Compound  Symmetry  System  Functional  Remark  Substitution energy [eV]
trigonal HfZr2SnSe8  P-3m1, no. 164  Nb_Hf center, 1 in 4  HSE06+D3(BJ)  doubtful: it includes the strain energy of another functional's geometry  2.46
tetragonal Hf3Si2  P4/mbm, no. 127  Pt_Si center, 1 in 12  vdW-DF-cx  doubtful: it includes the strain energy of another functional's geometry  0.47
Al3As2Sb  P1  Zn substituting for Al (site 4 of 6), 1 in 12  PBEsol  -  0.74
rhombohedral Al6Ge5  R-3c, no. 167  Cd_Ge center (6-fold site), 1 in 20  HSE06  doubtful: it includes the strain energy of another functional's geometry  1.64
Mg2SnSiAs4  I-4  In substituting for Mg (site 2 of 2), 1 in 10  PBEsol  -  1.40
ZnSnSb2  I-42d  Ta substituting for Zn, 1 in 8  SevenNet-l3i5 (machine-learned potential)  -  1.90
orthorhombic InGa5Al2N8  C222, no. 21  O_N center (next to 1 Al, 2 Ga and 1 In), 1 in 16  LDA  doubtful: it includes the strain energy of another functional's geometry  -0.73
cubic Cs2KRhF6  Fm-3m, no. 225  Ba_K center, 1 in 4  r2SCAN  -  -1.12
D019 Ti3In  P63/mmc, no. 194  Ti-site vanadium, 1 in 18  r2SCAN+rVV10  -  0.48
Cu2ZnGeTe4  I-4  In substituting for Cu (site 1 of 2), 1 in 10  vdW-DF3-opt2  doubtful: it includes the strain energy of another functional's geometry  0.26
cubic NbCo4Al  F-43m, no. 216  Zn_Al center, 1 in 4  PBEsol  -  0.70
rhombohedral Li4BaAs2  R-3m, no. 166  Te_As center, 1 in 14  r2SCAN  -  -0.16
wurtzite-stannite Cu2HgSiSe4  -  Bi_Cu center, 1 in 8  optB86b-vdW  doubtful: it includes the strain energy of another functional's geometry  1.69
rutile-type IrO2  -  Na_Ir center, 1 in 8  rMS-RPBEl  -  -0.65
MgTaRuCo  F-43m  Rh substituting for Co, 1 in 8  HSE06  -  -1.81
tetragonal PtPdNi2Si2  P4mm, no. 99  Al_Ni center, 1 in 8  SevenNet-l3i5 (machine-learned potential)  -  0.83
trigonal InAl5As3Sb3  P3m1, no. 156  Si_Sb center (site 3 of 3), 1 in 9  r2SCAN  doubtful  0.88
tetragonal Nb3Cu2  I4/mmm, no. 139  Hf_Nb center (next to 2 Cu and 12 Nb), 1 in 15  AM05  doubtful: it includes the strain energy of another functional's geometry  0.48
rhombohedral Li4CuBr5  R3m, no. 160  Se_Br center (site 3 of 5), 1 in 15  r2SCAN  -  0.95
trigonal BaSrS2O8  P-3m1, no. 164  Cl_O center (1-fold site), 1 in 24  SevenNet-l3i5 (machine-learned potential)  -  2.27
Ti3Ru  P4/mmm  Hf substituting for Ti (14-fold site), 1 in 24  r2SCAN  -  0.16
CsCl-type RhIn  Pm-3m  Al substituting for In, 1 in 16  PBEsol  -  -0.86
monoclinic Sn2GeSi3N8  Cm, no. 8  S_N center (site 1 of 6), 1 in 16  HSE06  doubtful: it includes the strain energy of another functional's geometry  2.77
beta-InSe  -  Hg_In center, 1 in 16  r2SCAN+D3(BJ)  doubtful  1.45
orthorhombic SrTiSi2O7  Cmcm, no. 63  Sb_Si center, 1 in 8  r2SCAN-L  doubtful: it includes the strain energy of another functional's geometry  6.13
monoclinic Nb2Tl5S4Br9  C2/m, no. 12  In_Tl center (6-fold site), 1 in 10  rev-vdW-DF2  doubtful: it includes the strain energy of another functional's geometry  0.33
NiSi2  Fm-3m  Mo substituting for Ni, 1 in 16  PBEsol  -  1.33
triclinic Nb3Ni5Sb5  P1, no. 1  Ti_Nb center (site 1 of 2), 1 in 6  LDA  doubtful: it includes the strain energy of another functional's geometry  -0.45
A15 V3Co  -  Pd_Co center, 1 in 8  MACE-MPA-0 (machine-learned potential)  -  0.22
α-As2Te3  C2/m, no. 12  Pt_As center (6-fold site), 1 in 12  HSE06+D3(BJ)  doubtful: it includes the strain energy of another functional's geometry  -0.58
MoAl4  Cm  Zn substituting for Al (site 1 of 7), 1 in 24  WC  doubtful: it includes the strain energy of another functional's geometry  0.74
tetragonal NbW7  P4/mmm, no. 123  Cr_Nb center, 1 in 4  r2SCAN+rVV10  -  0.97